Computed values

amorphous SiO$_2$ with 4.1 OH/nm², (2,4-dimethylpentadienyl)(ethylcyclopentadienyl)ruthenium adsorbed on a full inhibitor layer of trimethoxy(propyl)silane (bound by Si(nPr)(OMe)3 + H* → SiC5H13O2* + CH4O; 2.8 per nm²), less one molecule per cell,, 1.45 nm² cell, gas at 10 Pa / transition-state theory on optB88-vdW//r2SCAN+rVV10 (remark: not checked against measurements; one patch of a glass that a learned potential made; the slab has a lower form; with estimated vibrations) / log10 of the equilibrium fractional coverage by the intact molecule, ignoring reactions (250 °C) -3.9